Calculated properties

With r²SCAN, we obtain for a neutral Ga monovacancy (next to 1 N and 3 P) in GaAlNP [No. 156] (under -1% of biaxial strain in the (0001) plane (on the ordered crystal's own axes), 32-atom cell) (remark: doubtful: the moment doesn't fit the electron count, so bands are partly filled on this k-mesh) a net magnetic moment of the simulation cell (spin only) of 0.551 Bohr magnetons and a maximum local spin moment of 0.064 Bohr magnetons.
With AM05, we obtain for a neutral Sc vacancy in Sc2MgO4 [Fd-3m] (28-atom cell) a net magnetic moment of the simulation cell (spin only) of 3 Bohr magnetons and a maximum local spin moment of 0.453 Bohr magnetons.